Simulation summary

crystal & case & method & remark & result \\
\hline
α-cristobalite SiO$_{2}$(101) surface with 4.9 single silanol groups per nm² & Cl atom (in CH3AlCl; bonded to Al; accepting an H bond from O) of the adsorbed product of the step O-H* + AlMe2Cl → O-AlMeCl* + CH4, θ = 0.61 nm⁻² & PBEsol ΔSCF on r2SCAN+rVV10 geometries & its lab check passed, but had no case like this; the product may have lower forms & Cl 2p3/2 core-electron binding energy (CEBE) from the adsorbate-free substrate's vacuum level on a scale anchored to one measured line 204.88 eV \\
Ru(0001), with a quarter layer of O in hcp hollows (2×2) & Cl atom (in Cl2Ge; bonded to Ge) of reacted GeCl4 (split into Cl2Ge (on O and Ru) and 2 × Cl (on Ru)), coverage 0.99 per nm² & PBEsol ΔSCF on r2SCAN+rVV10 geometries & its lab check passed, but had no case like this; other products may be lower & Cl 2p3/2 BE (vs. E$_{F}$, one-point calibration to experiment) 198.51 eV \\
hydroxylated m-HfO$_{2}$($\bar{1}$11) with terminal and bridging OH coverages of 2.3 and 2.3 nm⁻² & Cl atom (bonded to Ta, and to Hf of the surface; Cl-Ta 2.53 Å, Cl-surface Hf 2.89 Å) of intact adsorbed TaCl5, θ = 0.76 nm⁻² & r2SCAN ΔSCF on r2SCAN+rVV10 geometries & its lab check passed, but had no case like this; a bond of the surface opens & Cl 2p3/2 core-electron binding energy (CEBE) from the adsorbate-free substrate's vacuum level on a scale anchored to one measured line 203.80 eV \\
hydroxylated alpha-phase Al$_{2}$O$_{3}$ (0001) with 15.3 × 10¹⁴ bridging OH groups per cm² & Cl atom (in Cl3Zr; bonded to Zr; accepting an H bond from O; Cl-Zr 2.46 Å) of the adsorbed product of the step O-H* + ZrCl4 → O-ZrCl3* + HCl, θ = 0.73 nm⁻² & r2SCAN ΔSCF on r2SCAN+rVV10 geometries & its lab check passed, but had no case like this; the product may have lower forms & Cl 2p3/2 core-electron binding energy (CEBE) from the adsorbate-free substrate's vacuum level on a scale anchored to one measured line 202.39 eV \\
adsorbate-free Ir (111) facet & Cl atom (in Cl3OW; bonded to W) of reacted WOCl4 (split into Cl3OW (on Ir) and Cl (on Ir)), θ = 0.98 nm⁻² & r2SCAN ΔSCF on r2SCAN+rVV10 geometries & its lab check passed, but had no case like this; other products may be lower; a charge-transfer final state, so the main line may lie higher & Cl 2p3/2 BE (vs. E$_{F}$, one-point calibration to experiment) 198.42 eV \\
Si(100)-(2×1), with one OH and one H on each dimer, and every OH on the same side of the row & Cl atom (in Cl2MoO2; bonded to Mo; accepting an H bond from O; one of 2 alike) of reacted MoO2Cl2 (inserted into a surface Si-Si bond), coverage 0.85 per nm² & PBEsol ΔSCF on r2SCAN+rVV10 geometries & its lab check passed, but had no case like this; other products may be lower; less sure, as electrons probably drifted into a level that the hole pulls down & Cl 2p3/2 core-electron binding energy (CEBE) from the adsorbate-free substrate's vacuum level on a scale anchored to one measured line 202.88 eV \\
adsorbate-free Rh (111) facet & Cl atom (bonded to Al, and to Rh of the surface) of intact adsorbed AlMe2Cl, θ = 1.01 nm⁻² & PBEsol ΔSCF on r2SCAN+rVV10 geometries & its lab check passed, but had no case like this; partly dissociated, with a bond stretched by over 18%; at best metastable, as a reacted form is lower & Cl 2p3/2 BE (vs. E$_{F}$, one-point calibration to experiment) 198.52 eV \\
hydroxylated wurtzite ZnO(0001) with a bridging OH density of 5.6 × 10¹⁴ cm⁻² & Cl atom (bonded to 2 Zn of the surface; one of 2 alike) of reacted BCl3 (split into BCl (on O) and 2 × Cl (on Zn)), θ = 0.92 nm⁻² & r2SCAN ΔSCF on r2SCAN+rVV10 geometries & its lab check passed, but had no case like this; the slab has an unscreened polarization field; the slab's own field lowers the top's lines by roughly 0.2 eV against the substrate's; other products may be lower & Cl 2p3/2 core-electron binding energy (CEBE) from the adsorbate-free substrate's vacuum level on a scale anchored to one measured line 201.47 eV \\
TiN(111) with a complete O monolayer at the would-be N positions and 1/3 ML of H bound to O & Cl atom (bonded to Ti of the surface) of adsorbed atomic Cl, θ = 1.08 nm⁻² & PBEsol ΔSCF on r2SCAN+rVV10 geometries & its lab check passed, but had no case like this; an idealized termination; a bond of the surface opens; the hole is probably overscreened in this small cell & Cl 2p3/2 BE (vs. E$_{F}$, one-point calibration to experiment) 199.28 eV \\
p(2×1)-O/Mo(110) (0.5 ML, threefold hollow) & Cl atom (bonded to 3 Mo of the surface) of reacted HfCl4 (split into Cl3Hf (on Mo and O) and Cl (on Mo)), θ = 0.89 nm⁻² & PBEsol ΔSCF on r2SCAN+rVV10 geometries & its lab check passed, but had no case like this; other products may be lower & Cl 2p3/2 BE (vs. E$_{F}$, one-point calibration to experiment) 198.95 eV \\
bare W(110) & Cl atom (bonded to 3 W of the surface) of the adsorbed product of the step HfCl4 → HfCl3* + Cl*, coverage 0.88 per nm² & RPBE ΔSCF on r2SCAN+rVV10 geometries & its lab check passed, but had no case like this; the product may have lower forms & Cl 2p3/2 BE (vs. E$_{F}$, one-point calibration to experiment) 199.65 eV \\
clean Ge(100)-p(2×2) with buckled dimers & Cl atom (bonded to Ge of the surface) of reacted SiCl4 (split into Cl3Si (on Ge) and Cl (on Ge)), θ = 0.78 nm⁻² & PBEsol ΔSCF on r2SCAN+rVV10 geometries & its lab check passed, but had no case like this; other products may be lower & Cl 2p3/2 core-electron binding energy (CEBE) from the adsorbate-free substrate's vacuum level on a scale anchored to one measured line 203.05 eV \\
am-InGaZnO$_{4}$ with a surface OH concentration of 6.9 per nm² & Cl atom (bonded to Ga of the surface) of reacted Si2Cl6 (split into Cl5Si2 (on O) and Cl (on Ga)), θ = 0.86 nm⁻² & PBEsol ΔSCF on r2SCAN+rVV10 geometries & its lab check passed, but had no case like this; one small patch, and a learned potential made the glass; the surface is metastable, as it has a lower form; other products may be lower & Cl 2p3/2 core-electron binding energy (CEBE) from the adsorbate-free substrate's vacuum level on a scale anchored to one measured line 203.48 eV \\
bare (010) surface of NiSi (space group Pnma, b < a and b < c) & Cl atom (in Cl3OW; bonded to W) of reacted WOCl4 (split into Cl3OW (on Ni and Si) and Cl (on Si)), θ = 0.89 nm⁻² & RPBE ΔSCF on r2SCAN+rVV10 geometries & its lab check passed, but had no case like this; the thin slab distorts; the surface is metastable, as it has a lower form; other products may be lower & Cl 2p3/2 BE (vs. E$_{F}$, one-point calibration to experiment) 198.53 eV \\
clean RuAl(110) surface & Cl atom (in Cl4Mo; bonded to Mo, and to Al of the surface) of reacted MoCl5 (split into Cl4Mo (on Al and Ru) and Cl (on Al and Ru)), θ = 1.00 nm⁻² & PBEsol ΔSCF on r2SCAN+rVV10 geometries & its lab check passed, but had no case like this; other products may be lower & Cl 2p3/2 BE (vs. E$_{F}$, one-point calibration to experiment) 198.70 eV \\
clean AlN(10$\bar{1}$0) surface & Cl atom (in AlCl2; bonded to Al) of reacted AlCl3 (split into AlCl2 (on Al and N) and Cl (on Al)), θ = 1.08 nm⁻² & r2SCAN ΔSCF on r2SCAN+rVV10 geometries & its lab check passed, but had no case like this; other products may be lower & Cl 2p3/2 core-electron binding energy (CEBE) from the adsorbate-free substrate's vacuum level on a scale anchored to one measured line 204.77 eV \\
pristine rutile TiO$_{2}$(110) & Cl atom (in ClMoO2; bonded to Mo, and to Ti of the surface) of the adsorbed product of the step MoO2Cl2 → MoO2Cl* + Cl*, θ = 0.87 nm⁻² & HSE06 ΔSCF on r2SCAN+rVV10 geometries & its lab check passed, but had no case like this; the product may have lower forms & Cl 2p3/2 core-electron binding energy (CEBE) from the adsorbate-free substrate's vacuum level on a scale anchored to one measured line 204.56 eV \\
bare CoSi2(111), ending in a Si-Co-Si trilayer & Cl atom (bonded to Si and Co of the surface) of reacted SiHCl3 (split into Cl2Si (on Co and Si), H (on Si) and Cl (on Co and Si)), coverage 0.91 per nm² & RPBE ΔSCF on r2SCAN+rVV10 geometries & its lab check passed, but had no case like this; other products may be lower & Cl 2p3/2 BE (vs. E$_{F}$, one-point calibration to experiment) 198.82 eV \\
clean NiAl(110) surface & Cl atom (bonded to Ti, and to Al of the surface; one of 4 alike) of intact adsorbed TiCl4, θ = 1.08 nm⁻² & PBEsol ΔSCF on r2SCAN+rVV10 geometries & its lab check passed, but had no case like this & Cl 2p3/2 BE (vs. E$_{F}$, one-point calibration to experiment) 198.79 eV \\